1. SrMg₄Zn [Pmma]: HSE06 hybrid DFT DOS near E_F (about ±0.4 eV) 0.405 states/eV per atom
2. Pd3Cu4 [Fmmm]: GGA-PBEsol (remark: doubtful: it relaxed to a cell whose proportions differ from the given one's by over 8%) DOS near E_F (about ±0.4 eV) 0.583 states/eV per atom
3. AlSi₂O₆ [C222], neutral Al vacancy, simulation box of 36 atoms: BLYP DOS near E_F (about ±0.4 eV) 0.700 states/eV per atom
4. antiperovskite Ti₃AlC, C-site Si, on 1 of 8 sublattice sites: r2SCAN meta-GGA DOS near E_F (about ±0.4 eV) 0.691 states/eV per atom
5. Au₃In₃Sb [R3̄], In-site Cd, on 1 of 12 sublattice sites: GGA-PBEsol (remark: doubtful) DOS near E_F (about ±0.4 eV) 0.354 states/eV per atom
6. Ca2AgAl7 [P4mm], neutral Al vacancy (site 3 of 5), 40-atom cell: HSE06 hybrid DFT DOS near E_F (about ±0.4 eV) 0.238 states/eV per atom
7. La₂BiTe [R3̄m], Te-site Br, on 1 of 7 sublattice sites: BLYP DOS near E_F (about ±0.4 eV) 0.577 states/eV per atom
8. rock-salt TiC [Fm-3m], Re substituting for Ti, 6.25% Re: rev-vdW-DF2 DOS near E_F (about ±0.4 eV) 0.271 states/eV per atom
9. SrPdRhGe2 [P4/nmm], neutral Rh vacancy, 30-atom cell: HSE06 hybrid DFT DOS near E_F (about ±0.4 eV) 0.380 states/eV per atom
10. IrCoGa₂ [Fm3̄m], neutral Ir antisite on the Co site, simulation box of 32 atoms: r2SCAN meta-GGA DOS near E_F (about ±0.4 eV) 0.373 states/eV per atom, spin polarization near the Fermi level 24.49 %, maximum site-projected spin moment 1.314 Bohr magnetons
11. Ti₂AlC MAX phase, Al-site Au, on 1 of 8 sublattice sites: r²SCAN+rVV10 DOS near E_F (about ±0.4 eV) 0.441 states/eV per atom
12. CaPd₆Bi [P4/mmm], Ca-site Sr, on 1 of 4 sublattice sites: GGA-PBEsol DOS near E_F (about ±0.4 eV) 0.539 states/eV per atom
13. trigonal BaSi2 [P-3m1]: GGA-PBEsol DOS near E_F (about ±0.4 eV) 0.367 states/eV per atom
14. Ca3Ga2Ge4 [C2/m], As substituting for Ge (next to 1 Ga and 2 Ge), 1 in 12: GGA-PBEsol DOS near E_F (about ±0.4 eV) 0.276 states/eV per atom
15. Ge2Si3C3 [Pm], B substituting for C (site 1 of 3), 1 in 12: GFN1-xTB (tight binding) DOS near E_F (about ±0.4 eV) 0.093 states/eV per atom
16. TiTa5 [P21/m]: HSE06 hybrid DFT DOS near E_F (about ±0.4 eV) 1.096 states/eV per atom
17. Ca₃Al₂Si₂ [C2/m], Al-site In, on 1 of 10 sublattice sites: GGA-PBEsol DOS near E_F (about ±0.4 eV) 0.349 states/eV per atom
18. NiTe [R3m]: optB88-vdW DOS near E_F (about ±0.4 eV) 0.568 states/eV per atom
19. BaAuIn₂Ge [I4mm], neutral In vacancy, simulation box of 25 atoms: BEEF-vdW DOS near E_F (about ±0.4 eV) 0.358 states/eV per atom
20. Y₂Sc₂O [P4/mmm], Sc-site In (12-fold site), on 1 of 12 sublattice sites: r2SCAN meta-GGA DOS near E_F (about ±0.4 eV) 0.992 states/eV per atom
21. La3Y12Sc [P4/mmm]: r²SCAN+SOC DOS near E_F (about ±0.4 eV) 1.613 states/eV per atom
22. CrPt₄PdP [P4/mmm], neutral P interstitial, simulation box of 28 atoms: r2SCAN meta-GGA (remark: doubtful: this method may have relaxed the cell to another structure than the given one) DOS near E_F (about ±0.4 eV) 0.584 states/eV per atom, spin polarization near the Fermi level 50.66 %, net spin magnetic moment per cell 14.54 Bohr magnetons, maximum site-projected spin moment 3.454 Bohr magnetons
23. Cs₂NbCl₄I₂ [I4/mmm], neutral I vacancy, simulation box of 36 atoms: r2SCAN meta-GGA DOS near E_F (about ±0.4 eV) 0.816 states/eV per atom
24. La₅AgSn₂ [I4/mmm], neutral La antisite on the Ag site, simulation box of 32 atoms: DFT-LDA DOS near E_F (about ±0.4 eV) 1.021 states/eV per atom
25. BaAuGe [P6₃/mmc], Au-site Zn, on 1 of 8 sublattice sites: optB88-vdW DOS near E_F (about ±0.4 eV) 0.706 states/eV per atom
26. Zr3Fe2Cu2P4 [P-3m1], Ta substituting for Zr (next to 6 Cu and 6 P), 1 in 9: GGA-PBEsol DOS near E_F (about ±0.4 eV) 0.497 states/eV per atom
27. Y3RhSi3 [P-1], neutral Y interstitial, 28-atom cell: GGA-PBEsol DOS near E_F (about ±0.4 eV) 0.536 states/eV per atom
28. SrIrIn₆ [Pmma], neutral Sr antisite on the In site (site 1 of 5), simulation box of 32 atoms: r²SCAN+SOC DOS near E_F (about ±0.4 eV) 0.310 states/eV per atom
29. Ca₂YAu₃ [Cmmm], neutral Ca vacancy, simulation box of 24 atoms: HSE06 hybrid DFT DOS near E_F (about ±0.4 eV) 0.568 states/eV per atom
30. AgNiPtO₄ [Imma], neutral O vacancy (next to 1 Ag, 1 Ni and 2 Pt), simulation box of 28 atoms: GGA-PBEsol DOS near E_F (about ±0.4 eV) 0.294 states/eV per atom, spin polarization near the Fermi level 30.70 %, net spin magnetic moment per cell 3.806 Bohr magnetons, maximum site-projected spin moment 0.788 Bohr magnetons
31. filled β-Mn-type Mo₃Ni₂N, N-site S, on 1 of 4 sublattice sites: vdW-DF3-opt1 DOS near E_F (about ±0.4 eV) 0.688 states/eV per atom
32. MnIn₂SnO₆ [R3̄], neutral Sn antisite on the In site, simulation box of 30 atoms: r2SCAN meta-GGA (remark: not the ground state) DOS near E_F (about ±0.4 eV) 0.045 states/eV per atom, spin polarization near the Fermi level -7.59 %, net spin magnetic moment per cell 14.98 Bohr magnetons, maximum site-projected spin moment 4.398 Bohr magnetons